Relaxed structures from a DFT study of B on Ga's site next to Ga on As's site in GaAs (F-43m)

They can include metastable forms and reference structures, such as a clean host or a free molecule. Learned potentials proposed many of the starting structures, and made any amorphous part.

A periodic cell (As127BGa128), relaxed in HSE06:
256
Lattice="-11.3671 11.3671 11.3671 11.3671 -11.3671 11.3671 11.3671 11.3671 -11.3671" pbc="T T T"
Ga 8.528 11.363 -8.528
As 9.958 9.941 -7.11
Ga 8.539 8.517 -5.693
Ga 8.529 14.203 -5.689
As 7.108 4.271 -4.256
As 9.958 7.101 -4.267
As 15.638 7.092 -4.271
As 7.11 9.942 -4.278
As 4.264 12.784 -4.265
As 7.11 15.622 -4.258
Ga 5.72 8.488 -2.867
Ga 11.402 8.524 -2.869
Ga 8.567 11.327 -2.866
Ga 11.371 2.847 -2.84
Ga 5.686 2.851 -2.835
Ga 2.846 5.68 -2.837
Ga 8.526 5.701 -2.83
Ga 14.215 5.68 -2.842
Ga 5.682 14.207 -2.845
As 4.221 9.873 -1.462
As 9.992 9.931 -1.457
As 1.427 1.424 -1.415
As 7.105 1.428 -1.416
As 4.272 4.276 -1.411
As 9.95 4.271 -1.42
As 15.636 4.257 -1.426
As 7.132 7.136 -1.398
As 12.794 7.101 -1.425
As 1.417 12.784 -1.419
As 7.158 12.766 -1.414
As 4.268 15.622 -1.415
Ga 5.437 11.541 -0.245
Ga 0.003 0 0
Ga 5.678 0.005 -0.004
Ga 11.372 0.007 -0.005
Ga 17.05 -0.002 0
Ga 14.208 2.848 -0.001
Ga 19.89 2.838 0.002
Ga 2.847 2.851 0.003
Ga 8.524 2.856 0.004
Ga -0.005 5.678 0.005
Ga 5.687 5.717 0.005
Ga 11.356 5.704 0.007
Ga 17.047 5.683 -0.001
Ga 2.815 8.488 0.038
Ga 8.471 8.684 0.012
Ga 2.838 14.207 -0.001
Ga 11.301 11.355 0.063
Ga 8.544 14.144 0.117
As 1.426 -1.421 1.421
As 7.101 -1.416 1.419
As 12.786 -1.418 1.419
As -1.419 1.421 1.422
As 4.267 1.428 1.423
As 9.948 1.429 1.419
As 15.628 1.423 1.42
As 1.427 4.271 1.426
As 7.105 4.282 1.422
As 12.784 4.273 1.418
As -1.425 7.103 1.423
As 4.285 7.136 1.449
As 9.914 7.146 1.387
As 1.405 9.942 1.427
As 1.425 15.622 1.428
As -1.414 18.467 1.42
As 4.269 12.766 1.475
As 9.83 12.648 1.63
Ga 7.507 10.037 1.824
Ga 5.69 -2.841 2.84
Ga 11.366 -2.84 2.84
Ga 2.847 0.004 2.84
Ga 8.522 0.009 2.839
Ga 14.205 0.005 2.839
Ga 0.005 2.845 2.84
Ga 5.687 2.856 2.841
Ga 11.36 2.858 2.841
Ga 17.04 2.851 2.841
Ga -2.845 5.681 2.844
Ga 2.853 5.701 2.844
Ga 8.517 5.728 2.835
Ga 14.178 5.714 2.843
Ga 11.288 8.593 2.823
Ga 5.694 8.684 2.788
Ga -2.845 11.363 2.846
Ga -0.007 14.203 2.846
Ga -2.84 17.049 2.839
Ga 2.878 17.019 2.844
Ga 0.017 19.88 2.84
Ga -0.01 8.517 2.856
Ga 2.816 11.327 2.884
B 8.602 11.459 2.919
Ga 5.8 14.144 2.861
As 9.816 10.14 4.134
As 7.313 12.648 4.147
As 7.069 7.146 4.232
As 12.738 7.155 4.248
As 7.105 -4.265 4.264
As 4.272 -1.418 4.256
As 9.941 -1.419 4.258
As 15.628 -1.42 4.257
As 1.426 1.425 4.261
As 7.101 1.429 4.266
As 12.784 1.428 4.26
As 18.469 1.424 4.257
As -1.421 4.263 4.263
As 4.263 4.271 4.267
As 9.936 4.285 4.253
As 15.613 4.279 4.26
As -4.264 7.1 4.271
As 1.416 7.101 4.275
As -1.428 9.941 4.275
As 4.226 9.931 4.309
As -4.262 12.788 4.266
As 1.413 12.79 4.27
As -1.421 15.63 4.263
As 4.313 15.572 4.251
As -4.261 18.47 4.259
As 1.445 18.451 4.257
Ga 8.506 8.593 5.606
Ga 5.746 11.355 5.619
Ga 11.373 -5.679 5.69
Ga 2.862 -2.847 5.671
Ga 8.523 -2.84 5.684
Ga 14.212 -2.844 5.676
Ga 0.01 -0.003 5.678
Ga 5.678 0.007 5.69
Ga 11.358 0.008 5.676
Ga 17.054 -0.003 5.673
Ga 2.843 2.847 5.688
Ga 8.524 2.858 5.678
Ga 14.202 2.851 5.681
Ga -0.004 5.678 5.694
Ga 5.69 5.704 5.673
Ga 11.356 5.705 5.673
Ga 17.042 5.682 5.689
Ga -2.844 8.513 5.702
Ga 2.813 8.524 5.719
Ga 14.193 8.529 5.678
Ga -5.684 11.367 5.687
Ga -0.007 11.365 5.695
Ga 11.338 11.383 5.655
Ga -2.844 14.212 5.689
Ga 2.859 14.197 5.685
Ga 8.54 14.174 5.658
Ga -5.68 17.046 5.679
Ga 0.01 17.045 5.681
Ga 5.694 17.032 5.68
As 12.792 -7.103 7.109
As 9.943 -4.262 7.105
As 15.627 -4.268 7.096
As 1.446 -1.421 7.084
As 7.102 -1.418 7.104
As 12.774 -1.431 7.091
As -1.414 1.423 7.098
As 4.25 1.422 7.12
As 9.943 1.428 7.101
As 1.415 4.256 7.117
As 7.101 4.273 7.101
As 12.78 4.274 7.097
As -1.427 7.084 7.129
As 4.258 7.101 7.112
As 15.622 7.106 7.103
As 9.93 7.155 7.055
As -4.263 9.946 7.111
As 1.4 9.946 7.13
As 7.106 9.948 7.104
As 12.766 9.955 7.083
As -7.099 12.791 7.111
As -1.424 12.792 7.11
As 4.31 12.774 7.067
As 1.433 15.623 7.099
As 7.115 15.602 7.085
Ga 11.373 -8.523 8.535
Ga 8.524 -5.698 8.515
Ga 5.683 -2.846 8.521
Ga 11.358 -2.844 8.53
Ga 2.822 0.001 8.549
Ga 8.522 0.005 8.522
Ga 14.18 0.005 8.497
Ga 0.001 2.83 8.544
Ga 5.682 2.848 8.525
Ga 11.363 2.851 8.52
Ga 2.841 5.68 8.532
Ga 8.526 5.714 8.495
Ga 14.205 5.682 8.523
Ga -5.687 8.524 8.526
Ga -0.013 8.52 8.546
Ga 5.682 8.526 8.523
Ga 11.361 8.529 8.51
Ga -2.845 11.371 8.532
Ga 2.865 11.368 8.506
Ga 8.528 11.367 8.523
Ga 5.689 14.203 8.518
Ga -2.84 5.652 8.563
As 9.943 -7.106 9.949
As 7.104 -4.271 9.939
As 12.779 -4.268 9.945
As 4.263 -1.423 9.946
As 9.94 -1.42 9.945
As 7.103 1.423 9.945
As 9.943 4.279 9.93
As 7.105 7.107 9.944
As 12.786 7.106 9.939
As -7.111 9.947 9.94
As 4.262 9.944 9.947
As 9.949 9.946 9.946
As 1.435 12.789 9.935
As 7.105 12.784 9.947
As 1.382 1.407 9.994
As -1.434 4.205 9.998
As 4.257 4.257 9.953
As -4.263 7.101 9.95
As 1.412 7.092 9.955
As -1.429 9.949 9.957
Ga 2.838 -2.841 11.366
Ga 8.521 -2.848 11.365
Ga 5.683 -0.002 11.368
Ga 11.356 -0.003 11.371
Ga 2.834 2.836 11.373
Ga 8.524 2.851 11.357
Ga -5.68 5.684 11.371
Ga -0.004 5.665 11.378
Ga 5.682 5.683 11.365
Ga 11.372 5.682 11.36
Ga -8.526 8.524 11.364
Ga -2.845 8.526 11.375
Ga 2.837 8.521 11.367
Ga 8.53 8.523 11.365
As 7.102 -7.104 12.789
As 4.26 -4.26 12.789
As 1.42 -1.419 12.79
As 7.103 -1.425 12.789
As 4.262 1.417 12.79
As 9.94 1.424 12.786
As 1.401 4.235 12.8
As -4.255 4.269 12.796
As 7.104 4.263 12.786
As -7.101 7.101 12.788
As -1.421 7.102 12.789
As 4.255 7.096 12.788
As 7.105 9.942 12.788
Ga 5.681 -2.844 14.214
Ga 2.839 0 14.213
Ga -0.026 2.807 14.225
Ga 5.684 2.838 14.207
Ga -2.828 5.684 14.223
Ga 2.83 5.669 14.208
Ga 5.681 8.519 14.205
As 4.262 -1.421 15.634
As 1.433 1.427 15.64
As -1.409 4.266 15.643
As 4.265 4.261 15.628
As 1.42 7.105 15.627
Ga 2.851 2.844 17.058
As -1.411 1.427 18.484
Ga 2.83 0.003 19.881

A periodic cell (As127BGa128, charge -1, net moment 1 μB), relaxed in HSE06:
256
Lattice="-11.3671 11.3671 11.3671 11.3671 -11.3671 11.3671 11.3671 11.3671 -11.3671" pbc="T T T"
As 12.592 10.089 -10.089
As 10.091 12.589 -10.079
Ga 11.363 8.569 -8.569
Ga 8.57 11.363 -8.564
As 7.104 7.102 -7.102
As 12.778 7.131 -7.131
As 9.942 9.939 -7.099
As 7.133 12.777 -7.129
Ga 5.684 5.682 -5.682
Ga 11.367 5.699 -5.699
Ga 8.525 8.523 -5.68
Ga 5.7 11.369 -5.699
As 7.09 4.255 -4.255
As 12.787 4.27 -4.271
As 4.264 7.107 -4.263
As 9.944 7.1 -4.26
As 7.106 9.948 -4.261
As 4.271 12.788 -4.271
Ga 5.645 2.839 -2.839
Ga 11.363 2.847 -2.847
Ga 17.062 2.838 -2.838
Ga 2.861 5.678 -2.831
Ga 8.516 5.679 -2.843
Ga 14.213 5.684 -2.845
Ga 5.685 8.526 -2.842
Ga 11.368 8.524 -2.844
Ga 2.847 11.368 -2.847
Ga 8.528 11.37 -2.843
Ga 5.685 14.212 -2.843
Ga 2.84 17.058 -2.842
As 7.085 1.421 -1.421
As 12.785 1.423 -1.423
As 18.483 1.417 -1.417
As 4.228 4.239 -1.395
As 9.939 4.259 -1.421
As 15.636 4.259 -1.423
As 1.423 7.1 -1.417
As 7.096 7.099 -1.418
As 12.789 7.101 -1.422
As 4.261 9.946 -1.42
As 9.947 9.945 -1.421
As 1.425 12.787 -1.422
As 7.104 12.79 -1.42
As 4.261 15.634 -1.421
As 1.419 18.478 -1.42
Ga 1.217 1.137 -1.136
Ga 2.68 2.802 -0.068
Ga 5.638 0.007 -0.007
Ga 11.361 0.001 -0.001
Ga 17.063 -0.004 0.004
Ga 8.51 2.838 -0.002
Ga 14.212 2.836 -0.004
Ga 0.01 5.68 0.023
Ga 5.662 5.667 -0.006
Ga 11.363 5.679 -0.003
Ga 2.841 8.522 0.004
Ga 8.521 8.521 -0.004
Ga 14.219 8.512 0.001
Ga 0.002 11.366 0.001
Ga 5.683 11.367 0
Ga 2.842 14.211 0.002
Ga 0.001 17.059 0.001
B 22.669 -0.056 0.056
As 7.085 -1.412 1.411
As 12.787 -1.42 1.42
As 18.473 -1.428 1.428
As 9.94 1.423 1.423
As 15.636 1.42 1.418
As 4.228 1.459 1.391
As 7.096 4.262 1.424
As 12.786 4.253 1.413
As -1.422 7.11 1.424
As 4.263 7.106 1.429
As 9.943 7.1 1.418
As 15.649 7.083 1.416
As 1.426 9.948 1.428
As 7.104 9.946 1.42
As 12.793 9.939 1.418
As -1.42 12.788 1.422
As 4.265 12.789 1.425
As 1.421 15.633 1.422
As -1.425 18.466 1.428
As 1.438 4.295 1.452
Ga 5.664 -2.833 2.832
Ga 11.366 -2.844 2.844
Ga 17.05 -2.843 2.843
Ga 2.774 0.021 2.751
Ga 8.513 -0.002 2.837
Ga 14.21 0.002 2.839
Ga 0.015 2.781 2.763
Ga 5.666 2.829 2.831
Ga 11.361 2.848 2.848
Ga 17.07 2.836 2.835
Ga -2.833 5.668 2.838
Ga 8.519 5.682 2.844
Ga 14.212 5.667 2.83
Ga -0.001 8.529 2.847
Ga 5.686 8.525 2.847
Ga 11.366 8.519 2.838
Ga -2.846 11.37 2.846
Ga 8.527 11.364 2.84
Ga 0.001 14.21 2.842
Ga 5.685 14.212 2.847
Ga -2.842 17.047 2.844
Ga 2.84 17.068 2.835
Ga 2.835 5.704 2.867
Ga 2.852 11.366 2.854
As 4.211 -1.403 4.209
As -1.407 4.216 4.219
As 12.787 7.083 4.243
As 7.095 -4.257 4.256
As 12.789 -4.266 4.266
As 9.942 -1.422 4.26
As 15.63 -1.419 4.262
As 1.419 1.42 4.256
As 7.099 1.423 4.262
As 12.787 1.422 4.261
As 4.265 4.267 4.265
As 9.945 4.276 4.277
As 15.641 4.255 4.254
As -4.257 7.094 4.257
As 1.42 7.124 4.284
As 7.11 7.109 4.273
As -1.425 9.949 4.266
As 9.944 9.942 4.257
As 4.282 9.951 4.284
As 1.422 12.788 4.266
As 7.112 12.788 4.267
As -1.423 15.627 4.266
As 4.261 15.639 4.259
Ga 5.69 -5.685 5.685
Ga 11.374 -5.695 5.695
Ga 2.84 -2.835 5.666
Ga 8.522 -2.846 5.683
Ga 14.211 -2.841 5.684
Ga 0.001 -0.002 5.675
Ga 5.654 -0.003 5.652
Ga 11.365 -0.001 5.682
Ga -2.835 2.838 5.671
Ga 2.84 2.842 5.676
Ga 8.522 2.842 5.684
Ga 14.212 2.844 5.679
Ga -5.683 5.681 5.684
Ga -0.003 5.659 5.659
Ga 5.685 5.683 5.686
Ga 11.364 5.708 5.707
Ga -2.848 8.523 5.685
Ga 2.845 8.537 5.7
Ga 8.534 8.529 5.699
Ga 14.202 8.501 5.662
Ga 11.376 11.344 5.686
Ga -0.004 11.37 5.688
Ga 5.717 11.365 5.715
Ga -2.851 14.209 5.688
Ga 2.846 14.212 5.683
As 7.116 -7.108 7.108
As 12.811 -7.114 7.114
As 4.261 -4.26 7.095
As 9.95 -4.267 7.107
As 1.421 -1.422 7.101
As 7.088 -1.42 7.088
As 12.787 -1.421 7.104
As -1.418 1.42 7.102
As 4.261 1.421 7.1
As 9.946 1.421 7.104
As -4.257 4.257 7.098
As 1.423 4.263 7.102
As 7.11 4.269 7.11
As 12.79 4.265 7.104
As -7.102 7.102 7.1
As -1.422 7.09 7.091
As 4.273 7.113 7.111
As -4.272 9.943 7.105
As 12.804 9.915 7.071
As 1.419 9.954 7.113
As -1.428 12.788 7.108
As 4.269 12.79 7.107
As 9.96 7.148 7.151
As 7.16 9.961 7.154
Ga 8.543 -5.697 8.537
Ga 5.686 -2.847 8.522
Ga 11.372 -2.846 8.53
Ga 2.842 -0.003 8.523
Ga 8.517 -0.003 8.516
Ga 0.002 2.841 8.524
Ga 5.685 2.843 8.522
Ga 11.369 2.843 8.526
Ga -2.846 5.683 8.524
Ga 2.845 5.688 8.523
Ga 8.532 5.696 8.528
Ga -5.702 8.537 8.538
Ga -0.006 8.519 8.519
Ga 5.703 8.532 8.531
Ga -2.857 11.369 8.529
Ga 2.844 11.371 8.53
Ga 11.382 8.604 8.586
Ga 8.612 11.369 8.607
As 7.112 -4.268 9.946
As 4.265 -1.425 9.945
As 9.944 -1.42 9.942
As 1.425 1.422 9.946
As 7.104 1.42 9.944
As -1.422 4.263 9.946
As 4.271 4.271 9.946
As 9.95 4.265 9.946
As -4.268 7.106 9.944
As 1.42 7.105 9.945
As -1.427 9.944 9.943
As 4.268 9.949 9.947
As -7.141 9.978 9.908
As 9.98 -7.122 9.954
As 7.133 7.129 9.957
As 10.091 10.079 10.145
Ga -8.593 8.616 11.346
Ga 8.612 -8.607 11.365
Ga 5.717 -5.715 11.368
Ga 8.527 -2.84 11.37
Ga 0.002 -0.001 11.368
Ga 5.683 0 11.367
Ga 2.847 2.847 11.366
Ga 8.528 2.843 11.364
Ga -2.85 2.851 11.369
Ga -5.713 5.715 11.37
Ga -0.002 5.685 11.368
Ga 5.7 5.698 11.365
Ga -2.854 8.53 11.369
Ga 2.843 8.528 11.364
Ga 8.57 8.564 11.371
As 7.16 -7.154 12.773
As 7.104 -1.42 12.788
As -1.424 1.425 12.787
As 4.262 1.42 12.788
As -4.279 4.279 12.787
As 1.42 4.263 12.787
As 7.106 4.261 12.786
As -1.426 7.106 12.788
As 4.263 7.105 12.786
As -7.156 7.158 12.77
Ga 5.686 -2.847 14.208
Ga 2.841 -0.004 14.212
Ga 0.005 2.837 14.212
Ga 5.685 2.842 14.208
Ga -2.845 5.684 14.213
Ga 2.844 5.683 14.208
As 4.263 -1.429 15.628
As 1.423 1.417 15.633
As 7.096 1.418 15.635
As -1.418 4.259 15.634
As 4.264 4.263 15.626
Ga 5.662 0.006 17.066
Ga -2.825 2.83 17.063
Ga 2.861 2.831 17.055
As -1.388 1.412 18.487
As 4.228 1.396 18.495
Ga 2.678 0.07 19.93
Ga 0.071 2.808 19.923

A periodic cell (As127BGa128, charge +1, net moment 1 μB), relaxed in DD-r2SCAN (8.6% exact exchange):
256
Lattice="-11.3151 11.3151 11.3151 11.3151 -11.3151 11.3151 11.3151 11.3151 -11.3151" pbc="T T T"
Ga 8.487 11.313 -8.488
As 9.91 9.897 -7.077
Ga 8.496 8.48 -5.669
Ga 8.487 14.139 -5.66
As 7.075 9.899 -4.259
As 7.072 4.244 -4.241
As 9.906 7.071 -4.244
As 15.564 7.064 -4.247
As 4.245 12.729 -4.246
Ga 5.678 8.463 -2.864
Ga 5.661 2.826 -2.827
Ga 2.831 5.655 -2.826
Ga 8.495 5.655 -2.831
Ga 14.149 5.654 -2.831
Ga 11.322 8.479 -2.829
Ga 8.506 11.288 -2.85
Ga 5.647 14.152 -2.834
As 1.417 1.413 -1.409
As 7.074 1.414 -1.411
As 18.387 1.414 -1.412
As 4.242 4.238 -1.415
As 9.903 4.244 -1.413
As 15.563 4.239 -1.42
As 7.065 7.072 -1.411
As 12.734 7.073 -1.413
As 4.209 9.84 -1.448
As 9.9 9.903 -1.403
As 1.411 12.729 -1.412
As 7.119 12.718 -1.402
As 4.248 15.561 -1.409
Ga 5.435 11.479 -0.222
Ga 0.001 -0.001 0.003
Ga 16.972 0.001 0.001
Ga 2.83 2.826 0.005
Ga 8.488 2.828 0.003
Ga 14.143 2.835 -0.005
Ga 19.799 2.828 0.004
Ga 5.653 5.646 -0.003
Ga -0.007 5.654 0.006
Ga 11.31 5.667 -0.006
Ga 2.793 8.463 0.022
Ga 8.437 8.513 -0.008
Ga 2.823 14.152 -0.01
Ga 11.256 11.315 0.08
Ga 8.503 14.096 0.111
As 1.418 -1.415 1.416
As 7.07 -1.412 1.413
As 12.731 -1.412 1.413
As 18.386 -1.417 1.415
As -1.414 1.415 1.416
As 4.245 1.414 1.418
As 9.906 1.415 1.412
As 15.555 1.42 1.414
As 1.415 4.244 1.415
As 7.073 4.246 1.416
As 12.722 4.253 1.415
As -1.419 7.071 1.418
As 4.245 7.072 1.408
As 9.88 7.101 1.415
As 1.398 9.899 1.418
As 1.42 15.554 1.421
As -1.408 18.383 1.415
As 4.255 12.718 1.462
As 9.791 12.612 1.618
Ga 7.478 10.012 1.821
Ga 5.66 -2.826 2.832
Ga 11.317 -2.824 2.828
Ga 2.831 0 2.831
Ga 8.484 0.004 2.828
Ga 14.142 0.004 2.826
Ga 0 2.828 2.832
Ga 5.659 2.828 2.831
Ga 11.312 2.834 2.827
Ga 16.962 2.84 2.828
Ga -2.832 5.656 2.833
Ga 2.825 5.655 2.838
Ga 8.485 5.665 2.828
Ga 14.117 5.689 2.829
Ga -0.012 8.48 2.84
Ga 5.649 8.513 2.781
Ga 11.255 8.566 2.826
Ga -2.831 11.313 2.831
Ga 2.807 11.288 2.849
Ga -0.003 14.139 2.831
Ga 5.768 14.096 2.847
Ga 2.863 16.948 2.832
Ga -2.826 16.971 2.826
Ga 0.014 19.791 2.828
B 8.566 11.418 2.91
As 9.784 10.095 4.127
As 7.275 12.612 4.135
As 7.072 -4.241 4.247
As 12.731 -4.24 4.241
As 4.243 -1.413 4.247
As 9.898 -1.413 4.242
As 15.558 -1.412 4.238
As 1.417 1.416 4.245
As 7.069 1.415 4.249
As 12.729 1.419 4.243
As 18.384 1.42 4.238
As -1.414 4.244 4.246
As 4.244 4.244 4.246
As 9.899 4.25 4.242
As 15.542 4.261 4.24
As 1.413 7.071 4.249
As 7.071 7.101 4.223
As 12.684 7.119 4.232
As 4.254 9.903 4.244
As -4.242 12.73 4.245
As 1.413 12.73 4.248
As 4.291 15.51 4.233
As -1.413 15.559 4.245
As -4.241 18.386 4.239
As 1.434 18.37 4.241
As -4.244 7.068 4.251
As -1.42 9.897 4.253
Ga 14.147 -2.828 5.649
Ga 16.974 0.002 5.645
Ga 11.306 5.677 5.65
Ga 8.483 8.566 5.599
Ga 5.737 11.315 5.599
Ga 11.324 -5.645 5.667
Ga 2.834 -2.835 5.66
Ga 8.484 -2.824 5.66
Ga 0.004 -0.003 5.656
Ga 5.649 0.003 5.668
Ga 11.308 0.008 5.652
Ga 2.825 2.828 5.667
Ga 8.484 2.834 5.655
Ga 14.137 2.841 5.653
Ga -0.003 5.652 5.669
Ga 5.651 5.667 5.653
Ga 16.964 5.659 5.662
Ga -2.83 8.476 5.673
Ga 2.828 8.479 5.665
Ga 14.131 8.494 5.653
Ga -5.655 11.314 5.659
Ga -0.002 11.312 5.662
Ga -2.827 14.143 5.659
Ga 2.848 14.134 5.656
Ga -5.653 16.969 5.651
Ga 0.011 16.967 5.656
As 9.888 7.119 7.027
As 4.291 12.717 7.031
As 12.733 -7.069 7.077
As 9.898 -4.24 7.074
As 15.554 -4.25 7.062
As 1.416 -1.414 7.075
As 7.07 -1.412 7.074
As 12.719 -1.423 7.062
As -1.411 1.415 7.072
As 4.228 1.413 7.09
As 9.899 1.419 7.072
As -4.237 4.239 7.078
As 1.409 4.237 7.085
As 7.072 4.253 7.066
As 12.723 4.255 7.066
As -1.417 7.055 7.093
As 4.244 7.073 7.077
As 15.551 7.077 7.07
As -4.242 9.9 7.076
As 1.417 9.901 7.074
As 7.076 9.906 7.077
As 12.708 9.909 7.051
As -7.067 12.728 7.075
As -1.413 12.731 7.075
As 7.082 15.536 7.053
As 1.426 15.552 7.067
Ga 11.324 -8.479 8.5
Ga 8.487 -5.669 8.477
Ga 5.658 -2.831 8.485
Ga 11.305 -2.828 8.49
Ga 2.805 0 8.516
Ga 8.482 0.004 8.486
Ga 14.115 0.014 8.458
Ga -0.003 2.819 8.507
Ga 5.652 2.835 8.487
Ga 11.31 2.841 8.48
Ga -2.827 5.633 8.521
Ga 2.826 5.653 8.493
Ga 8.485 5.689 8.46
Ga 14.138 5.663 8.482
Ga -5.661 8.488 8.486
Ga 0.001 8.48 8.493
Ga 5.66 8.489 8.489
Ga 11.31 8.494 8.475
Ga -2.827 11.315 8.489
Ga 2.857 11.315 8.464
Ga 8.492 11.32 8.491
Ga 0.009 14.143 8.484
Ga 5.666 14.139 8.478
As 9.898 -7.072 9.905
As 7.072 -4.25 9.895
As 12.719 -4.25 9.897
As 4.243 -1.415 9.903
As 9.895 -1.412 9.902
As 1.372 1.402 9.949
As 7.071 1.42 9.898
As -1.425 4.195 9.949
As 4.237 4.239 9.907
As 9.897 4.261 9.885
As -4.243 7.074 9.903
As 1.41 7.064 9.907
As 7.072 7.074 9.901
As 12.727 7.077 9.894
As -7.079 9.902 9.894
As -1.411 9.902 9.901
As 4.244 9.9 9.902
As 9.902 9.901 9.903
As 1.431 12.728 9.887
Ga 5.657 -5.658 11.314
Ga 2.831 -2.826 11.318
Ga 8.482 -2.834 11.313
Ga 5.657 0.001 11.316
Ga 11.302 0.002 11.317
Ga 2.819 2.824 11.324
Ga 8.484 2.84 11.306
Ga -0.002 5.645 11.326
Ga -5.654 5.667 11.319
Ga 5.655 5.657 11.315
Ga 11.319 5.659 11.307
Ga -8.488 8.488 11.313
Ga -2.827 8.489 11.318
Ga 2.827 8.484 11.316
Ga 8.49 8.486 11.315
Ga -5.662 11.316 11.312
Ga 0.01 11.318 11.307
As 7.07 -7.07 12.731
As 4.243 -4.241 12.73
As 1.419 -1.409 12.735
As 7.071 -1.417 12.729
As 4.244 1.414 12.731
As 9.895 1.42 12.728
As 1.395 4.221 12.741
As 7.073 4.245 12.728
As -4.236 4.258 12.738
As -7.07 7.074 12.731
As -1.412 7.074 12.73
As 4.236 7.065 12.73
Ga 5.657 -2.829 14.148
Ga 5.66 2.828 14.143
Ga 2.819 5.646 14.145
Ga 5.655 8.481 14.14
Ga 2.832 0.005 14.151
Ga -0.019 2.809 14.171
Ga -2.815 5.667 14.158
As 4.244 -1.414 15.561
As 1.431 1.426 15.57
As 4.247 4.243 15.556
As -1.401 4.258 15.573
Ga -0.018 0.03 16.955
Ga -2.803 2.809 16.954
Ga 2.841 2.836 16.982
Ga -5.648 5.646 16.971
As -1.404 1.425 18.404
Ga 2.818 0.003 19.791
